First-principles data

compound; symmetry; method; V/N [Å3/atom]
Ti3B8O6N8; P-3; r2SCAN meta-GGA; 10.2
Ti2Ir2Au2Al; I4/mmm; r2SCAN meta-GGA; 15.4
Sc4SbO4(AsO4)3; P-4m2; r2SCAN meta-GGA; 11.9
NaPd2; Fd-3m; r2SCAN meta-GGA; 17.7